Simulation summary

PET-OMat-S (machine-learned potential) gives FeIr (R-3m) (-1.5% equibiaxial strain in (0001)) an average volume per atom of 12.5 Å3/atom.